r2SCAN with spin–orbit coupling run on magnesium selenate in Pnma, electron carriers finished: thermopower at 900 K for a doping level of 1e+18 cm⁻³ = -562 μV/K, thermopower at 900 K for a doping level of 1e+19 cm⁻³ = -366 μV/K, thermopower at 900 K for a doping level of 1e+20 cm⁻³ = -180 μV/K
r²SCAN run on AgO7Si2Zr in C2 finished: frequency of the highest phonon mode = 1114 cm-1, highest zone-center longitudinal optical phonon frequency = 1114 cm-1, ⟨ω_ph⟩ = 442 cm-1, Debye temperature from the mean phonon frequency = 847 K, largest gap in the phonon spectrum = 112 cm-1, E_ZPE = 82.1 meV atom⁻¹
r2SCAN with spin–orbit coupling run on Cd(C2H6OS)2(SCN)2 in P-1, p-type conduction finished: thermopower at 300 K for a doping level of 1e+18 cm⁻³ = 719 μV/K, thermopower at 300 K for a doping level of 1e+19 cm⁻³ = 521 μV/K, thermopower at 300 K for a doping level of 1e+20 cm⁻³ = 324 μV/K, thermopower at 300 K for a doping level of 1e+21 cm⁻³ = 137 μV/K
r2SCAN with spin–orbit coupling run on AgGaOS in P21/c, electron carriers finished: thermopower at 300 K for a doping level of 1e+18 cm⁻³ = -349 μV/K, thermopower at 300 K for a doping level of 1e+19 cm⁻³ = -164 μV/K, thermopower at 300 K for a doping level of 1e+20 cm⁻³ = -46 μV/K
r²SCAN run on O4Rb3Ta in Pnma finished: mean vibrational wavenumber of the Rb sublattice = 82 cm-1, mean vibrational wavenumber of the Ta sublattice = 178 cm-1, mean vibrational wavenumber of the O sublattice = 379 cm-1
HSE06 with spin–orbit coupling run on La3NOS2 in C2/m, electron carriers finished: thermopower at 600 K for a doping level of 1e+18 cm⁻³ = -626 μV/K, thermopower at 600 K for a doping level of 1e+19 cm⁻³ = -428 μV/K, thermopower at 600 K for a doping level of 1e+20 cm⁻³ = -237 μV/K, thermopower at 600 K for a doping level of 1e+21 cm⁻³ = -87 μV/K
r2SCAN with spin–orbit coupling run on PbS4Tl2Zr in C2/c, electron carriers (remark: The undoped crystal's own electrons and holes change the coefficient by 10 μV/K or more up to 10¹⁸ per cm³ at 900 K, and the second set's often at heavier doping and lower temperature too. Those values hang on the gap, and on giving electrons and holes the same relaxation time. r2SCAN usually makes a gap too narrow. HSE06 gives these bands a gap of 1.19 eV) finished: max. power factor/τ (T = 300 K) = 2.5 ×10¹⁰ W/(m K² s), max. power factor/τ (T = 600 K) = 7.4 ×10¹⁰ W/(m K² s), max. power factor/τ (T = 900 K) = 14 ×10¹⁰ W/(m K² s)
r²SCAN run on LiNbO3-type zinc metagermanate finished: dω/dP of the highest-frequency phonon = 5.8 cm-1/GPa, Grüneisen parameter of the highest-frequency mode = 1.73, minimum mode Grüneisen parameter for frequencies at or above 50 cm-1 = 0.2, bulk modulus = 223 GPa
PBEsol with spin–orbit coupling run on Pt2Te3 in R-3m finished: high-energy cut-off of the phonon spectrum = 23 meV
HSE06 with spin–orbit coupling run on Na3O2Tl in Pnma, electron carriers finished: thermopower at 900 K for a doping level of 1e+18 cm⁻³ = -653 μV/K, thermopower at 900 K for a doping level of 1e+19 cm⁻³ = -455 μV/K, thermopower at 900 K for a doping level of 1e+20 cm⁻³ = -260 μV/K, thermopower at 900 K for a doping level of 1e+21 cm⁻³ = -91 μV/K
HSE06 with spin–orbit coupling run on BaLi2Si in Pmmn, p-type conduction finished: thermopower at 300 K for a doping level of 1e+18 cm⁻³ = 23 μV/K, thermopower at 300 K for a doping level of 1e+19 cm⁻³ = 28 μV/K, thermopower at 300 K for a doping level of 1e+20 cm⁻³ = 59 μV/K, thermopower at 300 K for a doping level of 1e+21 cm⁻³ = 15 μV/K
HSE06 with spin–orbit coupling run on copper aluminum ditelluride in I-42d, p-type conduction finished: max. power factor/τ (T = 300 K) = 5.7 ×10¹⁰ W/(m K² s), max. power factor/τ (T = 600 K) = 19 ×10¹⁰ W/(m K² s), max. power factor/τ (T = 900 K) = 37 ×10¹⁰ W/(m K² s)
r2SCAN+U run on Nd2NiO4 in P42/ncm, at 300 K finished: 50% quantile of the κ_L-weighted phonon frequency distribution = 60 cm-1, 90% quantile of the κ_L-weighted phonon frequency distribution = 254 cm-1
r²SCAN run on Ni3S4Sn in C2 (remark: has imaginary modes) finished: most negative vibrational frequency of the lattice = -50 cm-1
r²SCAN run on Na6CdCl8 in Fm-3m finished: static ε_r = 5
r2SCAN+U and HSE06 run on CaO5SnV in C2/c (remark: has imaginary modes) finished: optical dielectric constant = 3.81, ε_ionic = 19.0, index of refraction (n) = 1.95, Δn = 0.118, below-bandgap Fresnel reflectance = 0.104, electronic polarizability = 12.1 Å³ per formula unit